With GGA-PBEsol, we obtain for hexagonal NiMg2 (+1.5% (10-10) biaxial strain) a computed energy band gap of 0.00 eV.
Calculations on Sr3CdFe2O6 in C2/m with PW91 yield a mean atomic volume of 14.5 Å^3/atom.
Calculations on cubic intermetallic MoAg in Pm-3m with GGA-PBE yield a density of states N(E) averaged over approximately E_F ± 0.2 eV of 1.410 states/eV per atom and a mean Fermi velocity ⟨v_F⟩ of 3.866 10⁵ m/s.
Calculations on tetragonal sodium zinc antimonide in P4/nmm with r2SCAN+D3(BJ) yield a density of states N(E) averaged over approximately E_F ± 0.2 eV of 0.065 states/eV per atom.
With PBE+D3(BJ), we obtain for a sheet of Ga2SeS (remark: doubtful: it includes the strain energy of another functional's geometry) a formation enthalpy of -0.57 eV atom⁻¹.
Calculations on rhombohedral Mn3Cs2GeF12 in R-3m with r²SCAN yield a largest local magnetic moment (spin contribution) of 4.610 Bohr magnetons.
With PBE+D3(BJ), we obtain for simple cubic Bi in Pm-3m a density of states N(E) averaged over approximately E_F ± 0.2 eV of 0.564 states/eV per atom and a mean Fermi velocity ⟨v_F⟩ of 16.42 10⁵ m/s.
With rev-vdW-DF2, we obtain for trigonal Ge3Sn2C3 in P3m1 a mean atomic volume of 16.4 Å^3/atom.
With GGA-PBEsol, we obtain for cubic intermetallic IrCuAl in F-43m a formation enthalpy of 0.05 eV atom⁻¹.
With DFT-LDA, we obtain for rock-salt SnSb in Fm-3m (-2% uniaxial strain along [111]) (remark: doubtful: the k-mesh, or the interpolation on it, may be too coarse) a density of states N(E) averaged over approximately E_F ± 0.2 eV of 0.437 states/eV per atom and a mean Fermi velocity ⟨v_F⟩ of 13.63 10⁵ m/s.
With DFT-LDA, we obtain for arsenopyrite-type cobalt diantimonide (+1.2% uniaxial strain parallel to [100]) a density of states N(E) averaged over approximately E_F ± 0.4 eV of 0.278 states/eV per atom.
With GGA-PBE, we obtain for rhombohedral scandium indium aluminum nitride Sc3InAlN5 in R3m (-2% uniaxial strain parallel to [1-100]) a unit cell dimension a of 3.136 Å, a lattice parameter c of 38.63 Å, a ρ of 5.180 g cm⁻³, a mean nearest-neighbour (NN) spacing of 2.183 Å, a minimum first-shell distance around Sc of 2.206 Å and a maximum distance from Sc to its first-shell neighbors of 2.261 Å.
Calculations on CsCaIBr2 in P4/mmm with GGA-PBE yield a c33 of 33.83 GPa, a c44 of 6.08 GPa, a Poisson's ratio (Voigt–Reuss–Hill average) of 0.273, an isotropic aggregate V_P of 2.883 km/s, a speed of sound (shear waves, polycrystal) of 1.611 km/s and a Θ_D (elastic) of 153.9 K.
With GGA-PBEsol, we obtain for rhombohedral cobalt nickel silicide CoNiSi4 in R-3m a mean atomic volume of 12.6 Å^3/atom.
With optB88-vdW, we obtain for triclinic NbTaLi8K2O10 in P1 (remark: doubtful) an effective mass of electrons of 6.67 m₀.
With GGA-PBEsol, we obtain for Sc2GaAl3N6 in Cm (-1% uniaxial strain along [001]) an elastic strain energy of 0.788 meV per atom and a stress along the uniaxial loading direction (positive for tension) of -2.069 GPa.
Calculations on tetragonal BST 50/50 in P4mm ((001) plane strained biaxially by +1.6%, remaining dimensions unchanged) with PET-MAD-S 1.6+D3(BJ) (machine-learned potential) yield an elastic strain energy of 7.697 meV per atom and a direction-averaged in-plane stress σ_ip (positive for tension) of 6.031 GPa.
Calculations on orthorhombic tin germanide SnGe in Pmna (+1% (001) biaxial strain) with r²SCAN yield a maximum distance from Sn to its first-shell neighbors of 2.836 Å and a (001) out-of-plane strain of -0.856 %.
Calculations on Zr2GeSiO8 in I-4 with GGA-PBEsol yield a formation enthalpy of -2.95 eV atom⁻¹.
With DFT-LDA, we obtain for fcc caesium a density of states N(E) averaged over approximately E_F ± 0.2 eV of 1.244 states/eV per atom and a mean Fermi velocity ⟨v_F⟩ of 5.597 10⁵ m/s.
With GGA-PBE, we obtain for hexagonal AlTi4GeC2 in P-6m2 (remark: doubtful: it includes the strain energy of another functional's geometry) a formation enthalpy of -0.80 eV atom⁻¹.
With optB88-vdW, we obtain for tetragonal NbHfGe2O8 in P-4m2 (under 4.5 GPa pressure) a density of states N(E) averaged over approximately E_F ± 0.4 eV of 0.175 states/eV per atom.
With r²SCAN, we obtain for orthorhombic intermetallic MnFe3Co2Ni2 in Fmmm a total magnetic moment per atom of 2.24 μB per atom.
With GGA-PBE, we obtain for monoclinic NiPtGeSi in Pm a density of states N(E) averaged over approximately E_F ± 0.2 eV of 0.356 states/eV per atom.